Simulation summary

| Formula | Space group | Case | Theory | Remark | Result |
|---|---|---|---|---|---|
| Al(CH3)2/NiAl(110) adsorption system (Al/Ni-terminated, 5.3 CH3/nm² preadsorbed) | - | 0.94 nm² cell | r2SCAN+rVV10//rev-vdW-DF2 | the same calculation in rev-vdW-DF2 missed its lab check on clean surfaces | formation energy E_f with respect to solid aluminum and gaseous CH4 and H2 0.10 eV; shift in adsorption energy vs. the clean surface (positive if weaker) -0.08 eV |
| Ru | Fm-3m, no. 225 | in compression along [110], other stresses relaxed | r2SCAN | past the first instability in r2SCAN | compressive true stress σ_true at 16% compressive strain 109.8 GPa |
| a-GaZnO (Ga:Zn = 1:2) | - | Ga atom (bonded to 4 O; 3.21 Å from the defect) at an O vacancy (charge +2; the missing O was bonded to 1 Ga and 2 Zn; nearest metals Zn at 2.0 Å, Ga at 2.0 Å, Zn at 2.2 Å, Ga at 3.2 Å and Zn at 3.2 Å) | r2SCAN | not checked against measurements; a learned potential made the glass; includes a lasting rearrangement of the glass; without the cell's charged background, about 0.2 eV higher per unit of positive charge; with the core hole its sign may differ | initial-state contribution to the Ga 1s binding energy shift from the average over Ga atoms in the defect-free film 0.01 eV; initial-state Ga 1s core-level shift (CLS) from the same atom's binding energy in the pristine structure 0.21 eV |
| quartz (O2Si) | P3_221, no. 154 | Hf_Si-Cu_i, charge +2, spin 1/2, about C1 symmetry, nucleus: O with 2 Si at 1.68 Å and 1 Cu at 1.92 Å, 1.92 Å from the atom with the most spin | r2SCAN on HSE06 geometries | - | ¹⁷O quadrupole coupling constant 5.26 MHz; site spin magnetisation (Voronoi-cell integration) 0.060 electrons |
| amorphous Ga-Zn oxide (Ga:Zn = 1:5) | - | Zn atom (bonded to 4 O; 3.47 Å from the defect) at an O vacancy holding one H (charge -1; as H on metal; the missing O was bonded to 1 Ga and 3 Zn; nearest metals Ga at 1.6 Å, Zn at 1.8 Å, Zn at 2.1 Å, Zn at 2.7 Å and Ga at 3.2 Å) | HSE06 on r2SCAN geometries | such values missed their lab check; a learned potential made the glass; metals trap two of the electrons, and in HSE06 such forms are almost never as stable as charge +1 | electric quadrupole interaction constant C_Q(⁶⁷Zn) -16.4 MHz |
| amorphous indium gallium zinc oxide with an atomic ratio of In:Ga:Zn = 10:1:1 | - | O atom (bonded to 4 In; 3.35 Å from the defect) at an O vacancy (charge 0; the missing O was bonded to 3 In and 1 Ga; nearest metals Ga at 1.7 Å, In at 1.9 Å, In at 2.4 Å, In at 2.9 Å and In at 3.5 Å) | LAK on r2SCAN geometries | such values missed their lab check; a learned potential made the glass; the sign means little, as η is near 1 | ¹⁷O C_Q -2.30 MHz |
| O vacancy close to the Ge(001)/GeO2 interface | - | 5.1 Å into the amorphous GeO2 from interface 2, total charge 0, reaction: Ge-Ge + H2O → Ge-OH + H-Ge | HISS + transition-state theory with a kT/h prefactor | one path at one site in one model; may include a change elsewhere in the stack; not checked against measurements | log10 of the ZPE-corrected forward rate constant in s⁻¹ at 125 °C 3.9; log10 of the ZPE-corrected forward rate constant in s⁻¹ at 400 °C 7.8; log10 of the reverse-reaction rate per second with zero-point vibrational energy correction, 125 °C -9.6; log10 of the reverse-reaction rate per second with zero-point vibrational energy correction, 400 °C -0.2 |
| Al2O3(0001) (α phase, clean surface) | - | F atom (in F4W; bonded to W; one of 2 alike) of the adsorbed product of the step WF5* → WF4* + F* (earlier: WF6 dissociates at its bond to F), coverage 0.73 per nm² | PBEsol ΔSCF on r2SCAN+rVV10 geometries | its lab check passed, but had no case like this; the product may have lower forms; less sure, as electrons probably drifted into a level that the hole pulls down | binding energy Eb of the fluorine 1s level with respect to the vacuum level of the surface without adsorbates (calibrated to one measured line) 690.36 eV |
| the reaction CH3CH2CH2CH2* → CH3CH2CH2CH* + H* on Si-terminated HfSi(210) (axes b < c < a) | - | - | harmonic transition-state theory on RPBE//rev-vdW-DF2 | - | log10 k_fwd (s⁻¹) at 200 °C 5.8; log10 k_fwd (s⁻¹) at 300 °C 7.1; log10 k_fwd (s⁻¹) at 400 °C 8.0; log10 of the reverse rate constant in s⁻¹ at 300 °C, per site at unit coverages 4.0 |
| NH2NH adsorbed on Mo(110) precovered with 4.5 N(CH3)2 per nm² | - | 1.12 nm² cell | r2SCAN+rVV10//rev-vdW-DF2 | the same calculation in rev-vdW-DF2 missed its lab check on clean surfaces; the layer rearranges into a higher form than its reference, and a lower one may exist | formation energy relative to NH3(g) and H2(g) 0.73 eV; shift in adsorption energy vs. the clean surface (positive if weaker) 1.08 eV |
| reaction Rh(C2H4)2(Cp)* → Rh(C2H4)(Cp)* + C2H4* on Rh(111) precovered with 12.7 H per nm² | - | 1.57 nm² cell | rev-vdW-DF2 | this method missed its lab check on clean surfaces' barriers; only an estimate, as no saddle converged | forward activation barrier from the adsorbed reactant 1.22 eV; ΔΔE_TS (covered − clean, each vs. gas phase) 0.00 eV |
| m-HfO2(-111) surface with mixed hydroxylation, 2.3 bridging and 2.3 terminal OH per nm² | - | reaction O-Hf(OtBu)3* + H2O → O-Hf(OH)(OtBu)2* + tBuOH (co-reactant's ligand exchange; following O-H* + Hf(OtBu)4 → O-Hf(OtBu)3* + tBuOH; the grafted Hf is bonded to two O of the surface), 1.31 nm² cell | r2SCAN+rVV10 | not checked against measurements | reactant adsorption energy (negative if bound) -1.37 eV; reaction energy from separated reactants to separated products -0.23 eV; product-complex energy relative to the separated reactants (products adsorbed, not yet desorbed) -1.50 eV; desorption energy E_des (gaseous product) 1.27 eV |
| bare a-InGaZnO4 | - | etch step *InCl + HCl(g) → *InCl-Cl + H (on 1 O) (HCl splitting its H-Cl bond; once the site has reacted with 1 HCl), at a site with one In that starts bonded to O at 1.96, O at 2.01, O at 2.13 and O at 2.22 Å, 1.16 nm² cell | r2SCAN+rVV10 | one patch of a glass that a learned potential made; the reference surface relaxed to a lower form; the saddle may be that of another motion; the site starts with other ligands than the equation's | outward dipole moment of the cell at the TS relative to the unreacted surface 0.36 e Å |
| gaseous Fe(C6H6)(C4H6)⁻ | - | doublet, anion of: (benzene)(butadiene)iron | ωB97X-D3(BJ) | the ion is at best metastable | Hirshfeld charge on Fe 0.09 e; Hirshfeld charge on the benzene ligand -0.57 e; Hirshfeld charge on the butadiene ligand -0.53 e; Hirshfeld spin on Fe 1.19; Hirshfeld spin population on the benzene ligand -0.10; Hirshfeld spin population on the butadiene ligand -0.09 |
| reaction of Ir(EtCp)(CO)2 with NH2 in the gas phase to form Ir(cyclo[C(CHCH3)CHCHCHCH])(CO)2 + NH3 | - | - | ωB97X-D3(BJ) | - | molar activation entropy from infinitely separated reactants along the doublet reaction path at 1 bar and 298 K -144.9 J/(mol K); vibrational zero-point component of Δ‡H on the doublet PES referenced to the separated reactants -2.3 kJ mol⁻¹ |
| N2O* → NO* + N* on Ir(111) precovered with 7.8 CO/nm² | - | 1.03 nm² cell | optB88-vdW//rev-vdW-DF2 | the same calculation in rev-vdW-DF2 missed its lab check on clean surfaces' barriers; the layer rearranges into a higher form than its reference, and a lower one may exist; the barrier may be too high, as the path starts above the reactants' lowest state | forward activation barrier from the adsorbed reactant 0.61 eV |
| MoS2 | - | recoiling S atom, 2H polytype, bonded to 3 Mo, 150-atom cell at 0 K, at r2SCAN+rVV10's lattice, kicked along [-1 0.24 0.76 0.03], 38° from pointing at a bonded neighbour, on a line that passes 0.9 Å from the S atom 3.0 Å ahead, one trajectory after a recoil of 18.8 eV | r2SCAN molecular dynamics | - | t(E_pot,max) 67.2 fs; displacement of the primary knock-on atom from its lattice site at maximum potential energy 3.62 angstrom; minimum Mo–Mo distance reached in the cell 2.72 angstrom; minimum Mo–S distance reached in the cell 1.78 angstrom; minimum S–S distance reached in the cell 1.64 angstrom |
| gas-phase oxidative addition MoHCp(CO)2 + HI → MoH2CpI(CO)2 | - | - | ωB97M-V//ωB97X-D3(BJ) | this method missed its lab check on transition metals' reaction enthalpies | ΔH of reaction at 298 K -163.0 kJ mol⁻¹; Gibbs free energy of reaction at 100 °C and 1 bar -106.3 kJ mol⁻¹; Gibbs free energy of reaction at 200 °C and 1 bar -90.7 kJ mol⁻¹; Gibbs free energy of reaction at 300 °C and 1 bar -75.2 kJ mol⁻¹; Gibbs free energy of reaction at 400 °C and 1 bar -59.7 kJ mol⁻¹ |
| Ir atom dissolved interstitially in amorphous GeO2 | - | charge +2, Fermi level at mid-gap, mean over cells' lowest sites | DD-PBE0 on r2SCAN geometries | not checked against measurements; a learned potential made the glass | solution energy with a gas-phase Ir atom as reference -3.39 eV |
| clean cubic TaN(100) in a distorted geometry | - | F atom (bonded to Si, and to Ta of the surface; one of 3 alike) of intact adsorbed SiF4, coverage 0.65 per nm² | r2SCAN ΔSCF on r2SCAN+rVV10 geometries | not checked against measurements; the thin slab distorts; the surface is metastable, as it has a lower form; partly dissociated, with a bond stretched by over 18%; the slab is probably too thin, so it may be 0.4 eV off | F 1s BE shift (after adding the work function of the surface without adsorbates, reference: F attached to Si in SiF4 vapor) -5.41 eV; F 1s BE shift, initial-state part (adsorbate-free surface WF added, reference: F bonded to Si in gas-phase SiF4) -1.64 eV; F 1s BE shift due to final-state effects, referenced to F bound to Si in SiF4 vapor (WF of the adsorbate-free surface added to the BE) -3.77 eV |
| gaseous SiF3(NHtBu) | - | name: (tert-butylamino)trifluorosilane | binary-encounter-Bethe (BEB) theory on G0W0 levels//ωB97X-D3(BJ) | this method missed its lab check | total electron-impact ionization cross section at the peak 18.6 Å² |
| amorphous indium gallium zinc oxide with an atomic ratio of In:Ga:Zn = 2:3:1 | - | H atom (neighbours Zn at 1.69 Å (which has 3 O), Ga at 1.76 Å (4 O); nearest O at 2.56 and 2.65 Å) at an O vacancy holding one H (charge 0; as H on metal; the missing O was bonded to 1 In, 1 Ga and 1 Zn; nearest metals Ga at 1.9 Å, Zn at 2.0 Å, In at 2.1 Å, In at 3.2 Å and In at 3.2 Å) | HSE06 on r2SCAN geometries | a learned potential made the glass; it may ionize in a larger cell; this form is never the stable one in HSE06 | s-like net spin within the atom's PAW radius 0.014 electrons |
| gaseous VCl3(NCO) | - | name: trichloro(isocyanato)vanadium | binary-encounter-Bethe (BEB) theory on G0W0 levels//ωB97X-D3(BJ) | not checked against measurements | total ionization cross section at an incident electron energy of 70 eV 17.6 Å²; total ionization cross section at an incident electron energy of 100 eV 17.3 Å²; total ionization cross section at an incident electron energy of 200 eV 14.0 Å²; total ionization cross section at an incident electron energy of 500 eV 8.40 Å²; total ionization cross section at an incident electron energy of 1000 eV 5.13 Å² |
| short-circuited TiN(111)/Pca2_1-Hf0.5Zr0.5O2(001)/TiN(111) heterostructure with each electrode terminated by its Ti plane | - | 8 cation planes thick, ordered alloy, rock-salt TiN strained to fit the film, abrupt single-domain model, polarization counted from cubic fluorite, with Hf in place of all the outermost cations at its top interface, polarized toward the top interface, at the interface that the polarization points toward | r2SCAN+rVV10 | not checked against measurements | number of contacts per unit area between film O and electrode Ti atoms 10.1 per nm²; shortest contact distance between film O and electrode Ti atoms 1.96 angstrom; mean interfacial bond length between film O and electrode Ti 2.05 angstrom; number of contacts per unit area between film Hf and electrode Ti atoms 30.3 per nm²; shortest contact distance between film Hf and electrode Ti atoms 2.82 angstrom; mean interfacial bond length between film Hf and electrode Ti 3.39 angstrom |
| β-Ga2O3 | C2/m, no. 12 | Ca_Ga-Ti_Ga, charge +1, spin 1/2, on the Ga site with 6 O at a mean 2.00 Å and the Ga site with 6 O at a mean 2.00 Å, about C1 symmetry, nucleus: Ga with 4 O at 1.80 to 1.91 Å, 1.91 Å from the atom with the most spin | DD-PBE0 on HSE06 geometries | the isotropic part lacks core polarization | ⁶⁹Ga isotropic hyperfine coupling -72.7 MHz; ⁶⁹Ga anisotropic hyperfine parameter b (A∥ = a + 2b) 1.97 MHz |
| SiH3CH3* splitting into CH3* and SiH3* on the (112) facet of tetragonal MoSi2, Si-terminated, with 4.0 PF3 per nm² preadsorbed | - | 1.24 nm² cell | harmonic transition-state theory on optB88-vdW//rev-vdW-DF2 | the same calculation in rev-vdW-DF2 missed its lab check on clean surfaces' barriers; the surface itself rearranges; the layer rearranges into a lower form than its reference; the layer has a lower arrangement that the search missed; counts from the reactant's rearranged layer; the top may be too high, as its layer is in a higher form than the reactant's; the search may have missed a lower arrangement of the layer; only an estimate, as no saddle converged | log10 k_fwd (s⁻¹) at 200 °C -11.6; log10 k_fwd (s⁻¹) at 300 °C -7.5; log10 k_fwd (s⁻¹) at 400 °C -4.7 |
| 4H-CSi | P6_3mc, no. 186 | Al_Si-V_C, in its lowest form at each charge | HSE06 | not checked against measurements | lowest eigenvalue of the elastic dipole tensor in charge state +1, with the Fermi level at the VBM (positive for lattice expansion) -0.9 eV; middle principal elastic dipole moment at charge +1, Fermi level at VBM (sign convention: positive expands the crystal) 4.7 eV; highest principal component of the elastic dipole tensor, P_max (charge state +1, Fermi level at the valence band maximum, positive for expansion of the host) 4.7 eV |
| the gas-phase dissociation YEt2(NH2) → YEt(NH2) + C2H5 | - | - | PBE0-D3(BJ)//ωB97X-D3(BJ) | not checked against measurements | bond dissociation energy at 0 K 2.60 eV |
| wurtzite GaN | P63mc | B on Ga's site next to P on N's site, charge 0, Cs symmetry, local vibrational mode: the 7th highest of 7, mostly of atoms other than the defect's B, in a phonon gap | r2SCAN | - | fraction of the mode's kinetic energy on an N atom 1.64 Å from the defect's B (larger fraction of 2 such atoms) 0.02; fractional contribution to the mode's kinetic energy from the smaller contributor of 2 nitrogen atoms 1.64 Å from the defect's boron 0.02 |
| amorphous SiO2 on an amorphous InGaZnO4 substrate | - | O atom (bonded to 2 Si at 1.63 Å with an angle of 131°; 4.9 Å from the defect's centre; 5.5 Å into the amorphous SiO2 from the other interface) at an O vacancy (charge 0; 3.0 Å into the amorphous SiO2 from the interface) in a stack | HSE06 ΔSCF | atoms' shifts narrowly missed their lab check; one small model of the interface; includes this model's interface dipole | O 1s BE shift (reference: mean peak position inside the amorphous InGaZnO4, defect absent) 1.50 eV |
| the gas-phase protolysis NiCp2 + CH3SH → Ni(CH3S)Cp + CpH | - | - | r2SCAN-D4//ωB97X-D3(BJ) | the same calculation in ωB97M-V missed its lab check on activation energies; the saddle lies below the separated products | Δ‡H at 298 K (triplet PES, referenced to separated reactants) 45.3 kJ mol⁻¹ |
| reaction Co(acac)3(g) + 1/2 Si2H6(g) → CoSi(s) + 9/2 C2H4(g) + 6 CO(g) + 3 H2(g) | - | acac: acetylacetonate | ωB97M-V with measured sublimation enthalpies and rev-vdW-DF2's formation energy of the solid | this method missed its lab check | change in enthalpy on reaction, ΔH, at 298 K 6.21 eV |